Calculated properties

[PBE+D3(BJ)] ordered PtS0.5Se1.5 (space group P2/m, no. 10): electronic density of states near the Fermi level (within about 0.4 eV) = 0.222 states/eV per atom, energy relative to the ordered P21/m structure = 0.841 meV atom⁻¹
[PBEsol] T′-La2CuO4 (space group I4/mmm), +2.25% shear strain between [100] and [001]: ΔE vs. the undeformed cell = 1.051 meV atom⁻¹, τ_shear = 1.067 GPa
[PBE] ZrMoN2 (space group R-3m, no. 166): volume per atom = 11.1 Å³/atom
[PBE] AgCl (space group F-43m): mass per unit volume = 4.295 g/cm³, average nearest-neighbor distance = 2.621 Å, cell length a = 6.052 Å, average distance from the Cl site to its 4 nearest neighbors = 2.621 Å [observed: AgCl (cerargyrite, Fm-3m): density 5.6 g/cm³]